[r²SCAN+rVV10] Ba5SnTe6 in C2/m: one-dimensional rms displacement of Ba atoms at 298 K = 0.118 angstrom, one-dimensional rms displacement of Sn atoms at 298 K = 0.174 angstrom, one-dimensional rms displacement of Te atoms at 298 K = 0.123 angstrom
[r²SCAN+U+rVV10] CsCoCl3 in P63/mmc: one-dimensional rms displacement of Cs atoms at 298 K = 0.152 angstrom, one-dimensional rms displacement of Co atoms at 298 K = 0.122 angstrom, one-dimensional rms displacement of Cl atoms at 298 K = 0.132 angstrom